Compound	Symmetry	Case	Functional	Remark	Axial ¹⁸⁷Re hyperfine coupling b (A∥ = a + 2b) [MHz]
alpha-quartz SiO2	P3221	Re on Si's site, charge 0, spin 1/2, about C2 symmetry, nucleus: Re with 4 O at 1.86 to 1.89 Å, part of the defect and with the most spin	PBEsol on HSE06 geometries	transition-metal guests' couplings missed their lab check; the orbital term is left out, and may be large	-219